Computed values

With ωB97X-D3(BJ), we obtain for gaseous SiFClI⁻ (singlet, anion of: chlorofluoroiodosilyl radical) a Si–F interatomic distance of 1.651 Å, a Si–Cl interatomic distance of 2.192 Å, a Si–I interatomic distance of 2.642 Å, a Cl–Si–F angle of 97 degrees, a Cl–Si–I angle of 97 degrees and a F–Si–I angle of 96 degrees. Calculations on a 6-atom W cluster on the bare α-MoO$_3$(010) surface (not reacted with the substrate) with PBEsol (remark: the same calculation in r2SCAN+rVV10 missed its lab check; an atom lies within the surface; rests on an intact structure that is metastable against reacting with the surface; the flat form may be barely stable, or a saddle; the flat form isn't level) yield an energy of the heaped or upright form less the flat-lying form of -1.05 eV. With DD-RSH-CAM, we obtain for the point defect B$_{Se}$ in GeAsSe (Pnna, No. 52) (remark: a charge may not be stable; a further charge may be stable) a lowest stable net charge of -3 e. Calculations on rock salt Al0.67Sc0.33N with O on 12.5% of the anion sites and compensating vacancies on 4.17% of the cation sites (stress-free, one quasi-random Al30Sc16N42O6 cell) with HSE06 on r2SCAN+rVV10 geometries (remark: this method missed its lab check) yield a calculated band gap (counting any defect levels) of 2.8 eV. With HSE06 on r2SCAN geometries, we obtain for a Ga atom (bonded to 4 O; 3.91 Å from the defect) at an O vacancy (charge +2; the missing O was bonded to 3 In and 1 Ga; nearest metals In at 2.1 Å, Ga at 2.3 Å, In at 2.5 Å, In at 3.0 Å and Ga at 3.3 Å) in amorphous InGaZnO$_4$ (a-InGaZnO$_4$) (remark: such values missed their lab check; a learned potential made the glass; includes a lasting rearrangement of the glass) a ⁷¹Ga C_Q of 19.7 MHz. With r2SCAN, we obtain for the point defect Ir$_{i}$ in β-Si$_3$N$_4$ (P6$_3$/m, No. 176) (ground-state structure at each charge state q) (remark: the supercell may bias an open shell's anisotropy; not checked against measurements) a minimum principal component of the elastic dipole tensor, charge state +1, Fermi level at the valence band maximum (positive for expansion) of 5.0 eV, an intermediate principal value of the elastic dipole tensor (positive = expansive) for charge state +1, Fermi level at the VBM of 5.0 eV and an elastic dipole tensor, max. principal value (q = +1, E$_F$ at VBM, > 0 for expansion) of 6.6 eV. With r2SCAN+rVV10//rev-vdW-DF2, we obtain for the (110) PdAl surface (P2$_1$3, No. 198) (outer planes as cut: Pd/AlPd/Al/Al at depths of 0.0/0.7/1.4/1.8 Å) (remark: not checked against measurements) a specific surface energy of 2.2 J/m^2. Calculations on the point defect Mo$_{Si}$ in diamond cubic Si (neutral charge state, spin moment 2 μ$_B$, defect density 1×10²⁰ cm⁻³) with PBEsol (partly with r2SCAN force constants) + T-matrix and Boltzmann transport (remark: the same calculation in r2SCAN missed its lab check; leaves out scattering by the defect's spin or reorientation; from a small supercell, whose images affect the defect strongly) yield a relative decrease in lattice thermal conductivity κ$_L$ at 300 K of 56 % and an added lattice thermal resistivity Δ(1/κ$_L$) at 300 K of 9.6 m K/kW. Calculations on the point defect Cu$_{Ge}$ in Ge-I (charge state -3, free-carrier scattering neglected) with HSE06 (partly with r2SCAN force constants) + T-matrix and Boltzmann transport (remark: the same calculation in r2SCAN missed its lab check on dopants that give free carriers; from a small supercell, whose images affect the defect strongly) yield a lattice thermal conductivity κ$_L$ (300 K, 1e17 defects/cm³) of 66.4 W/m-K, a lattice thermal conductivity at 300 K for a defect concentration of 1 × 10¹⁸ cm⁻³ of 65.7 W/m-K, a lattice thermal conductivity (LTC) with 1 × 10^19 defects/cm^3 at T = 300 K of 60.1 W/m-K, a lattice thermal conductivity (LTC) with 1 × 10^20 defects/cm^3 at T = 300 K of 41.0 W/m-K and a phonon heat conductivity for 1 × 10²¹ defects per cubic centimeter at 300 K of 17.8 W/m-K. With rev-vdW-DF2, we obtain for an adlayer of MoCp on Si-terminated tetragonal MoSi2(112) (1.24 nm² surface supercell) (remark: not checked against measurements) an average formation energy per adsorbate with respect to solid Mo, CH$_4$ gas and H$_2$ gas, 0.8 adsorbates/nm² of 3.36 eV, an average formation energy per adsorbate with respect to solid Mo, CH$_4$ gas and H$_2$ gas, 1.6 adsorbates/nm² of 3.38 eV, an average formation energy per adsorbate with respect to solid Mo, CH$_4$ gas and H$_2$ gas, 2.4 adsorbates/nm² of 3.47 eV, an average formation energy per adsorbate with respect to solid Mo, CH$_4$ gas and H$_2$ gas, 3.2 adsorbates/nm² of 3.52 eV and an average formation energy per adsorbate with respect to solid Mo, CH$_4$ gas and H$_2$ gas, 4.0 adsorbates/nm² of 4.15 eV. With r2SCAN + T-matrix and Boltzmann transport, we obtain for the point defect Mo$_{Al}$ in zinc-blende AlP (charge state +1, 2 unpaired electrons, free-carrier scattering neglected, defect concentration 1 × 10²⁰ cm⁻³) (remark: this method missed its lab check on dopants that give free carriers; the defect's scattering is probably a little low; leaves out scattering by the defect's spin or reorientation) a κ$_{lat}$ at 300 K with the defect modeled as a pure force-constant perturbation of 81.6 W/m-K. With r2SCAN+rVV10, we obtain for the etch step CH3Cl(g) → CH3 (on 3 Nb) + Cl (on 3 Nb) (CH3Cl breaking its C-Cl bond) on bare niobium (110) facet (surface unit cell of 1.23 nm²) (remark: a structure isn't fully relaxed) a zero-point correction to the activation barrier from the adsorbed state of -0.07 eV and a ΔZPE‡ (separated reactants → TS) of -0.05 eV. With r2SCAN+rVV10, we obtain for an adsorbed Ru5 cluster on the basal plane of monolayer 1T-SnS$_2$ (most favorable lying-down configuration) (remark: the flat form isn't level) a minimum Ru-Ru interatomic distance in the cluster of 2.30 Å, a nearest-neighbour distance to surface S of 2.15 Å, a total Bader charge of the cluster of 1.26 e, a total Hirshfeld spin moment of the cluster of 4.0 μ_B and an energy to detach the cluster from the support with its shape held frozen (positive if bound) of 9.78 eV. Calculations on the reaction MoCp(CO)2(NO)* + O* → MoCp(CO)(NO)* + CO2* on Mo(110) with harmonic transition-state theory on RPBE//rev-vdW-DF2 (remark: only an estimate, as no saddle converged) yield a log10 of the forward rate constant in s⁻¹ at 200 °C, per site at unit coverages of -12.4, a log10 of the forward rate constant in s⁻¹ at 300 °C, per site at unit coverages of -7.8, a log10 of the forward rate constant in s⁻¹ at 400 °C, per site at unit coverages of -4.6 and a common logarithm of the rate constant of the back reaction in s⁻¹ per site, at 300 °C and unit coverages of 4.3. Calculations on initially bare amorphous HfO2, after replacing 7.5 O per nm² by S (1.20 nm² cell) with r2SCAN+rVV10 (remark: a rebuilt layer, which a real surface needn't reach; one patch of a glass that a learned potential made; the slab may be too thin) yield an E$_v$ of the slab's upper half relative to E$_{vac}$ of -7.06 eV and a LUMO level of the upper half of the slab relative to vacuum of -4.18 eV. Calculations on gaseous InH3(C2H4) (name: (ethylene)trihydridoindium) with binary-encounter-Bethe (BEB) theory on Hartree-Fock orbitals with an ωB97M-V threshold (remark: not checked against measurements) yield a peak electron-impact total ionization cross section (TICS) of 10.5 Å² and an electron impact energy at maximum σ$_{ion}$ of 71 eV.